DFT results

Task: estimate the r²SCAN+rVV10 result for Ba3Si2P4 (C2/c).
Answer: C46 0.4 GPa

Q: What does r²SCAN+rVV10 shifted to the HSE06 gap give for C17H21BrO (P21)?
A: The refractive index at 589 nm in a direction 29° from the a axis is 1.64, the refractive index along the b axis at 589 nm is 1.73 and the index of refraction at 589 nm for light polarized 30° from the c-axis is 1.83.

Task: estimate the r2SCAN result for Ca2(CN2)Cl2 (C2/m).
Answer: E_above_hull 0.0 meV atom⁻¹, crystal binding energy relative to isolated atoms 5.20 eV atom⁻¹ and density 2.48 g/cm³

Q: What does r2SCAN give for Pd3ZnSb (P21/m)?
A: The NN Pd–Zn separation is 2.58 Å and the NN Pd–Sb separation is 2.71 Å.

Task: estimate the r2SCAN result for Li2Si (R-3m).
Answer: Vzz(Si) -2.72 ×10²¹ V/m² and Si-site field-gradient asymmetry parameter 0.00

Q: What does r2SCAN give for Y8MgC4 (C2/m)?
A: The B0 is 67 GPa.

Task: estimate the r²SCAN+rVV10 result for Tl3La2BiSe6 (C2/m).
Answer: E_above_hull 5 meV atom⁻¹, crystal binding energy relative to isolated atoms 4.12 eV atom⁻¹, density 7.03 g/cm³ and formation energy per atom including spin-orbit coupling -1.199 eV atom⁻¹

Q: What does r2SCAN give for U2OsAl3 (P63/mmc)?
A: The mean Bader charge on uranium atoms is 0.95 e, the mean Bader charge on osmium atoms is -3.78 e and the mean Bader charge on aluminum atoms is 0.63 e.